| Formula | System | Theory | Result |
|---|---|---|---|
| gaseous SbF5⁻ | doublet, anion of: antimony pentafluoride | ωB97X-D3(BJ) | shortest central atom–ligand distance d(Sb–F) 1.892 Å; largest Sb–F separation between centre and ligand 1.963 Å; minimum F-Sb-F angle 90 degrees; ∠(F–Sb–F)_max 180 degrees |
| gaseous [SbF3]2 | - | PBE0-D3(BJ) | d_min(Sb-F), central atom to ligand 1.885 Å; d_max(Sb-F), center to ligand 1.932 Å; IAO net atomic charge on the central antimony atom 1.76 e; q_Bader(Sb), central atom 2.17 e; M–M distance, where M is the central atom 3.808 Å |